| formula | symmetry | functional | elastic shear modulus [GPa] | tensile modulus [GPa] |
|---|---|---|---|---|
| Ho₂CaSrSb₂Se₂ | I4/mmm | r2SCAN | 38 | 93 |
| Y2NiRhBi2 | P-4m2 | r2SCAN | 42 | 110 |
| LiFePt2 | P4/mmm | r2SCAN | 56 | 146 |
| NbZrCAs | P-6m2 | r2SCAN | 127 | 312 |
| Ba₄LiB₃N₆ | Im-3m | PBEsol | 30 | 79 |
| AlZrRu₂ | Fm-3m | r2SCAN | 84 | 222 |
| Sc₂YSi₂ | I4/mmm | r2SCAN | 50 | 125 |
| Sn₂Zn₇Na₂As₈ | P-4m2 | r2SCAN+rVV10 | 32 | 81 |
| Cs₃Bi₂P₃O₁₂ | C2/c | r2SCAN | 22 | 54 |
| Cu₂ScSi₂ | I4/mmm | r2SCAN | 75 | 189 |
| LiLaCuAl | F-43m | r2SCAN | 23 | 62 |
| NiTh₂N | Cmcm | LDA | 43 | 116 |